Calculated properties

freestanding (0001)-oriented film of wurtzite AlN (P63mc, 3 cation layers thick), bare, faces named by its polarization as cut
functional: r2SCAN+rVV10
remark: not checked against measurements; the film left that phase as it relaxed, and what it became depends on the search
avg. cation Bader charge, cation layer no. 1 from positive polar face: 2.42 e
avg. cation Bader charge, cation layer no. 2 from positive polar face: 2.44 e
avg. cation Bader charge, cation layer no. 3 from positive polar face: 2.42 e